{"compound": "K2SrZn2Se3S", "space_group": "P1", "system": "P1 configuration, 44% heteroatomic pairs", "method": "SevenNet-0 (machine-learned potential)", "transverse speed of sound in a polycrystal [km/s]": 1.654, "elastic Debye temperature [K]": 180.0}
{"compound": "La2NiCdO6", "space_group": "R-3", "method": "CHGNet 0.3.0 (machine-learned potential)", "volume [Å³/atom]": 12.9}
{"compound": "C5H4P2O3Se2", "space_group": "P-1", "method": "HSE06+D3", "density [g/cm³]": 2.219, "mean distance to the nearest neighbour [Å]": 1.389, "lattice constant a [Å]": 6.454, "lattice constant b [Å]": 8.060, "lattice constant c [Å]": 10.15, "mean distance from the P site to its 2 nearest neighbours [Å]": 1.411}
{"compound": "PbCd4Se5", "space_group": "Imm2", "method": "mBJ", "theoretical smallest direct gap [eV]": 2.331}
{"compound": "SrCr2O5", "space_group": "P2_1/m", "method": "HSEsol", "theoretical smallest direct gap [eV]": 2.257, "largest spin moment on one atom [μB]": 1.656}
{"compound": "LiFeSe2", "space_group": "I-42d", "method": "r²SCAN", "remark": "not the ground state; doubtful: it relaxed to a cell whose proportions differ from the given one's by over 8%", "volume [Å³/atom]": 23.6}
{"compound": "AgCdHgBSe4", "space_group": "I-4", "method": "HSE06", "volume [Å³/atom]": 24.0}
{"compound": "SrCuMnGe2", "space_group": "I-4m2", "method": "HSEsol", "net moment [μB/atom]": 0.82}